1. CsRbTe (P4/nmm): PBEsol (remark: doubtful) directionally averaged hole effective mass (harmonic mean) 2.361 m_e
2. Cs3VO4 (Imm2): HISS (remark: doubtful) directionally averaged hole effective mass (harmonic mean) 3.596 m_e
3. FeO3Sb (Pm): LAK (remark: not the ground state) directionally averaged hole effective mass (harmonic mean) 0.936 m_e, maximum local spin moment 4.091 μB
4. Ba2Ag5LaSe5S (Cm): r2SCAN+rVV10 directionally averaged hole effective mass (harmonic mean) 0.637 m_e
5. Be2F6Mg (P-31m): r2SCAN+rVV10 (remark: doubtful) directionally averaged hole effective mass (harmonic mean) 6.826 m_e
6. LaAlSe2 (Pmn21): optB88-vdW directionally averaged hole effective mass (harmonic mean) 0.367 m_e
7. Br5CsMgRb2 (Immm): r2SCAN (remark: doubtful) directionally averaged hole effective mass (harmonic mean) 2.233 m_e
8. F4In2Sr (I4/mmm): rVV10 directionally averaged hole effective mass (harmonic mean) 1.151 m_e, shear modulus (VRH average) 17.87 GPa, VRH-averaged elastic modulus E 44.63 GPa, elastic stiffness constant C11 59.76 GPa, elastic stiffness constant C12 32.27 GPa
9. MgO3Pd (P6322): SCAN+rVV10 directionally averaged hole effective mass (harmonic mean) 2.894 m_e
10. MgO6TeTi (P312): PBEsol+SOC (remark: doubtful) directionally averaged hole effective mass (harmonic mean) 2.404 m_e
11. Mg3Sc2O6 (R3m): r2SCAN directionally averaged hole effective mass (harmonic mean) 1.412 m_e
12. Rb3SbTe3 (R3m): PBEsol directionally averaged hole effective mass (harmonic mean) 0.848 m_e, shear modulus (VRH average) 6.91 GPa, VRH-averaged elastic modulus E 17.47 GPa, elastic stiffness constant C11 19.13 GPa, elastic stiffness constant C12 5.27 GPa
13. AuC4Cs3N4 (R3c): r2SCAN (remark: doubtful) directionally averaged hole effective mass (harmonic mean) 4.808 m_e
14. In2N4ScY (C2/m): r2SCAN (remark: doubtful) directionally averaged hole effective mass (harmonic mean) 0.436 m_e
15. AgCsO2 (Pmmm): PBEsol directionally averaged hole effective mass (harmonic mean) 1.812 m_e, shear modulus (VRH average) 21.87 GPa, VRH-averaged elastic modulus E 56.61 GPa, Hill-averaged Poisson ratio 0.294, polycrystalline longitudinal sound velocity 3.546 km/s
16. Ba4BiCl5 (Immm): vdW-DF-C09 directionally averaged hole effective mass (harmonic mean) 0.454 m_e